Computed values

| Formula | Space group | System | Functional | Remark | Result |
|---|---|---|---|---|---|
| InAl3P4 | P-43m, No. 215 | Sb-on-P substitution, an ordered alloy | DD-RSH-CAM | - | trap level E_t − E_v (1+/0) 0.17 eV; trap depth E_c − E_t (1+/0) 2.37 eV |
| ferroelectric orthorhombic hafnium oxide | - | Co-on-Hf substitution | r2SCAN with HSE06 band edges | less sure for a partly filled d or f shell; the host's gap may be too narrow; this method missed its lab check | trap level E_t − E_v (1−/2−) 2.28 eV; trap depth E_c − E_t (1−/2−) 3.81 eV; trap level E_t − E_v (2−/3−) 5.10 eV; trap depth E_c − E_t (2−/3−) 0.99 eV |
| 4H-SiC | P63mc | interstitial C next to interstitial C, in its lowest form at each charge | r2SCAN meta-GGA | not checked against measurements | trap level E_t − E_v (1+/0) 0.46 eV; pressure coefficient of the (+1/0) transition level relative to the valence band maximum 8 meV/GPa; linear pressure coefficient of E_CBM − ε(+1/0) -5 meV/GPa |
| diamond cubic silicon | - | In substitutional complexed with a Pt substitutional, in its lowest form at each charge | r2SCAN meta-GGA | - | trap level E_t − E_v (1+/0) 0.29 eV; pressure coefficient of the (+1/0) transition level relative to the valence band maximum -1 meV/GPa; linear pressure coefficient of E_CBM − ε(+1/0) -17 meV/GPa |
| zinc-blende indium phosphide | F-43m, No. 216 | Pd-on-In substitution, net spin 2 μB at charge +1 and 3 μB at charge 0 | r2SCAN meta-GGA | the same atoms are lower as another defect; the spin is unsure; this method missed its lab check | trap level E_t − E_v (1+/0) 0.08 eV; trap depth E_c − E_t (1+/0) 0.95 eV |
| bixbyite yttrium oxide | - | N-on-O substitution, net spin 1 μB at charge 0 and 0 μB at charge -1 | HISS | this method missed its lab check | trap level E_t − E_v (0/1−) 3.19 eV; trap depth E_c − E_t (0/1−) 3.23 eV |
| wurtzite AlN | P63mc | Ga on Al's site next to a vacancy of Al, net spin 2 μB at charge +1 and 3 μB at charge 0 | DD-r2SCAN | may be a broken-symmetry spin state | trap level E_t − E_v (1+/0) 1.66 eV; trap depth E_c − E_t (1+/0) 4.98 eV |
| HfZrO4 | Pc | La on Hf's site, net spin 2 μB at charge +1 and 1 μB at charge 0 | HSE06 hybrid DFT | the same atoms are lower as another defect; the host itself traps this carrier about as well | trap level E_t − E_v (1+/0) 0.63 eV; trap depth E_c − E_t (1+/0) 4.99 eV |
| α-quartz SiO2 | P3221 | Ge on Si's site next to Sn on Si's site, net spin 0 μB at charge 0 and 1 μB at charge -1 | DD-r2SCAN | the same atoms are lower as another defect | trap level E_t − E_v (0/1−) 7.94 eV; trap depth E_c − E_t (0/1−) 2.64 eV |
| sapphire (alumina) | - | Cl-on-O substitution complexed with the Al vacancy, in its lowest form at each charge | r2SCAN meta-GGA | not checked against measurements | trap level E_t − E_v (1−/2−) 1.42 eV; pressure coefficient of the (-1/-2) transition level relative to the valence band maximum 13 meV/GPa; linear pressure coefficient of E_CBM − ε(-1/-2) 37 meV/GPa |
| zinc-blende gallium antimonide | - | antisite Sb on the Ga sublattice, net spin 1 μB at charge +1 and 0 μB at charge 0 | HSE06 hybrid DFT | - | trap level E_t − E_v (1+/0) 0.66 eV; trap depth E_c − E_t (1+/0) 0.10 eV |
| beta-silicon nitride | P6_3/m, No. 176 | P-on-Si substitution complexed with a P-on-Si substitution, net spin 1 μB at charge +1 and 0 μB at charge 0, in a metastable form at charge 0 | HSE06 hybrid DFT | one charge is never the lowest (negative U) | trap level E_t − E_v (1+/0) 3.00 eV; trap depth E_c − E_t (1+/0) 2.77 eV |
| wurtzite BeO | P63mc | B on Be's site, net spin 1 μB at charge -2 and 0 μB at charge -3, in a metastable form at charge -2 | HISS | one charge is never the lowest (negative U); this method missed its lab check | trap level E_t − E_v (2−/3−) 8.70 eV; trap depth E_c − E_t (2−/3−) 2.14 eV |
| rhombohedral lanthanum aluminate | R-3c, No. 167 | Pd-on-Al substitution | HSE06 hybrid DFT | less sure for a partly filled d or f shell; r2SCAN misplaces the host's 4f levels; the host's gap may be too narrow | trap level E_t − E_v (1+/0) 2.63 eV; trap depth E_c − E_t (1+/0) 2.85 eV; trap level E_t − E_v (0/1−) 2.96 eV; trap depth E_c − E_t (0/1−) 2.52 eV; trap level E_t − E_v (1−/3−) 4.24 eV; trap depth E_c − E_t (1−/3−) 1.24 eV |
| HfSiO4 | I41/amd | Fe on Hf's site, net spin 7 μB at charge +1 and 6 μB at charge 0, in a metastable form at charge +1 | HISS | the spin is unsure; this method missed its lab check | trap level E_t − E_v (1+/0) 0.80 eV; trap depth E_c − E_t (1+/0) 7.41 eV |
| Mg interstitial in hydrogenated amorphous silicon carbonitride (a-SiCN:H, 21 at.% H) | - | mean over cells' lowest sites | DD-PBE0 on r2SCAN geometries | not checked against measurements; the glass is a bond-switching model; the guest binds to a flaw of the glass in some cells; a charge between them is left out, as it didn't stay on the guest | trap level E_t − E_v (2+/0) 1.95 eV |
| cubic zinc selenide | - | H interstitial defect, net spin 1 μB at charge 0 and 0 μB at charge -1 | r2SCAN meta-GGA | one charge is never the lowest (negative U); this method missed its lab check | trap level E_t − E_v (0/1−) 0.83 eV; trap depth E_c − E_t (0/1−) 1.05 eV |
| InAlP2 | P-4m2, No. 115 | Pt interstitial defect | r2SCAN with HSE06 band edges | a lower state may be missing; spin-orbit coupling matters here, and is left out; less sure for a partly filled d or f shell; a charge may not be stable | trap level E_t − E_v (2+/1+) 0.04 eV; trap depth E_c − E_t (2+/1+) 2.22 eV |
| ZB gallium arsenide | - | Ga vacancy complexed with a H interstitial defect, net spin 2 μB at charge 0 and 1 μB at charge -1 | DD-r2SCAN | the spin is unsure | trap level E_t − E_v (0/1−) 0.18 eV; trap depth E_c − E_t (0/1−) 1.17 eV |
| interstitial B inside the layer in free-standing monolayer 1T-HfS2 | - | - | r2SCAN+rVV10 | the same atoms are lower as another defect; such values missed their lab check | trap level E_t − E_v (2+/1+) 0.44 eV; trap depth E_c − E_t (2+/1+) 1.19 eV; ε(+2/+1) vs. vacuum -6.27 eV |
| an adatom of Nb on free-standing monolayer 2H-MoS2 | - | - | HSE06 hybrid DFT | the same atoms are lower as another defect; such values missed their lab check | trap level E_t − E_v (1+/0) 1.19 eV; trap depth E_c − E_t (1+/0) 1.03 eV; ε(+1/0) vs. vacuum -5.18 eV; trap level E_t − E_v (0/1−) 2.48 eV; trap depth E_c − E_t (0/1−) -0.25 eV; ε(0/-1) vs. vacuum -3.90 eV |